With DFT (r2SCAN), we obtain for orthorhombic Ni$_3$Sc$_5$C$_6$ (Pmm2) a maximum local moment m$_{max}$ of 0.22 μB, a volume magnetization μ$_{0M}$ of 0.00 T, a spin polarization ratio at the Fermi energy (absolute value) of 0.0 % and an energy by which FM order is favored over the best competing order of 0.0 meV per magnetic atom.